First-principles data

r²SCAN with semicore states predicts that an In atom (bonded to 5 O at 2.05 to 2.27 Å) in a-InGaZnO$_{4}$ obtained at a quenching rate of 270 K ps⁻¹ (defect-free, quenched sample 7) (remark: such values missed their lab check, which had only other elements; a learned potential made the glass) has a ¹¹⁵In quadrupole coupling C_Q (eQV_zz/h) of -195 MHz.